Computed values

crystal	space group	case	functional	avg. transverse strain εT [%]
ordered ZnS0.75Se0.25	P3m1	uniaxial strain ∥ [0001]: -1%	DFT (LDA)	0.266
copper indium aluminum selenide (Cu2InAlSe4)	P-3m1	uniaxial strain ∥ [11-20]: +0.75%	DFT (PBE)	-0.187